DFT-LDA gives neutral Ni on the Co site in cobalt nickel tungsten phosphide CoNiW2P4 (No. 164) (32-site supercell) a density of states within about 0.4 eV of the Fermi energy of 0.324 states/eV per atom.
MEAM (force field) predicts that the Ni-Cu compound Ni3Cu4 (No. 12) has a wavenumber of the lowest-lying optical phonon at the Brillouin zone centre (negative if imaginary) of 105.9 cm^-1.
DD-r2SCANH gives a neutral Se vacancy defect in ClSbSe (No. 11) (24-site supercell) a theoretical width of the largest electronic gap close to EF of 1.994 eV and a theoretical occupied-unoccupied gap of 1.994 eV.
DSH predicts that In4Se3S (R3m) has a theoretical width of the largest electronic gap close to EF of 1.591 eV and a theoretical occupied-unoccupied gap of 1.591 eV.
TASK gives a neutral Sc vacancy defect (6-fold site) in calcium magnesium scandium oxide CaMgSc4O8 (No. 160) (28-site supercell) a net spin magnetization integrated over the cell of 3 μ_B and a highest spin magnetic moment among all atomic sites of 0.707 μ_B.
r2SCAN meta-GGA gives the (100) La5PSe4 surface (No. 139) (8.5 Å thick) a γ_surf of 1.03 J/m2.
PET-OMat-S (machine-learned potential) gives the Ru-Ni-Cu compound RuNi2Cu2 (No. 166) an average volume per atom of 11.9 Å³ per atom.
rev-vdW-DF2 predicts that a Pb-on-Sn substitution (next to 6 S) in Hf2S7SeSn2 (No. 156) (sublattice concentration 1/6) has a substitutional energy of 1.33 eV.